| crystal | symmetry | system | theory | remark | volume [Å³ per atom] |
|---|---|---|---|---|---|
| HfMnTe$_{4}$ | P$\bar{3}$m1 | - | rev-vdW-DF2 | - | 27.3 |
| Ti$_{2}$V$_{2}$C$_{3}$ | R3m | ε$_{biax}$ = +2% in the (0001) plane | PET-OMat-S (machine-learned potential) | - | 11.0 |
| CaCuAsF | P4/nmm | - | r2SCAN | - | 16.3 |
| Ta$_{2}$Co$_{7}$ | C2/m | - | MACE-MPA-0 (machine-learned potential) | - | 12.2 |
| OsGaO$_{4}$ | P2$_{1}$/c | ε$_{biax}$ = -0.5% in the (100) plane | PET-MAD-S 1.6 (machine-learned potential) | - | 10.4 |
| CsMoSO$_{6}$ | P312 | - | PBEsol | doubtful | 15.6 |
| In$_{4}$Ga$_{3}$AlAs$_{8}$ | P$\bar{4}$m2 | -1.5% uniaxial deformation along [110] | HSE06 | - | 25.4 |
| PbHg2Te3 | P-3m1 | at 1 GPa | HSE06 | - | 29.4 |